Compound  Symmetry  Method  Result  measured
Cu<sub>2</sub>NpIrO<sub>8</sub> (copper neptunium iridium oxide)  Cmmm  r²SCAN  calculated E<sub>g</sub>^SOC 0.00 eV  -
tetragonal perovskite SrTaO<sub>2</sub>N  -  GW (G₀W₀@r2SCAN)  calculated electronic band gap 2.16 eV  band gap = 2.1 eV
CuAu<sub>6</sub>Al<sub>2</sub> intermetallic  Fmmm  r²SCAN  absolute value of the nuclear quadrupole coupling constant of aluminum 1.50 MHz; highest pure quadrupole resonance frequency of aluminum 0.399 MHz  -
Ra<sub>2</sub>CuAmO<sub>6</sub> (radium copper americium oxide)  I4/mmm  r2SCAN+U  zz component of the Ra electric-field-gradient tensor in its principal axis system -5.29 ×10²¹ V/m²; quadrupole asymmetry parameter for radium 0.14; zz component of the Cu electric-field-gradient tensor in its principal axis system -14.0 ×10²¹ V/m²; quadrupole asymmetry parameter for copper 0.03; absolute value of the nuclear quadrupole coupling constant of copper 74.5 MHz; highest pure quadrupole resonance frequency of copper 37.2 MHz  -
RbSc(SeO<sub>4</sub>)<sub>2</sub>  P-3  r²SCAN  energy offset between the first and second valence bands 0.00 eV  -
Fr<sub>2</sub>PCl<sub>7</sub>  Fm-3m  r2SCAN+rVV10 shifted to the HSE06 gap  long-wavelength refractive index 2.11; optical permittivity ε<sub>opt</sub> 4.44; refractive index at a wavelength of 589 nm 2.59; direct optical absorption onset E<sub>onset</sub> at 1 μm⁻¹ 2.33 eV; calculated absorption onset energy minus bandgap 0.46 eV; direct optical absorption onset E<sub>onset</sub> at 10 μm⁻¹ 2.44 eV  -
Ca<sub>2</sub>Pd<sub>5</sub>Au<sub>12</sub> intermetallic  R-3m  r²SCAN  ε″ (interband, 0.5 eV) 53; ε″ (interband, 0.75 eV) 25; ε″ (interband, 1 eV) 23; ε″ (interband, 1.25 eV) 24; ε″ (interband, 1.5 eV) 23; ε″ (interband, 2 eV) 16  -
VCr<sub>2</sub>B<sub>2</sub> (vanadium chromium boride)  P4/mbm  r²SCAN  V 3d projected DOS at the Fermi level (states/eV per V atom) 0.90; Cr 3d projected DOS at the Fermi level (states/eV per Cr atom) 0.91; B 2p projected DOS at the Fermi level (states/eV per B atom) 0.066  -